Computed values

Crystal	Case	Theory	Mean length of the stretching bonds [Å]
α-cristobalite SiO₂(101) surface with 4.9 single silanol groups per nm²	band of the O-H stretch of weakly hydrogen-bonded OH bonded to Si (the higher in wavenumber of 2 such; one mode per cell) at the reacting site before the step O-SiMe3* + AlMe2(OiPr) → O-AlMe(OiPr)* + SiMe4 (earlier: SiMe3(NMe2) binds at O-H and loses NMe2 as HNMe2), 1.6 nm² cell	rev-vdW-DF2	0.976